Computed values

Within r2SCAN, the recoil ejection of O from the surface of reconstructed adsorbate-free β-Ga$_2$O$_3$(010) (T = 0 K, cell area A = 1.37 nm², outward recoil ⊥ surface, O bound to 3 substrate Ga atoms, height −1.53 Å relative to the topmost atom) is found to have a mean O–Ga anchoring bond length, pre-kick of 1.91 Å, a Bader charge on the kicked O atom before the kick of -1.28 e and a mean Bader charge on the bonded Ga neighbors before the kick of 1.88 e.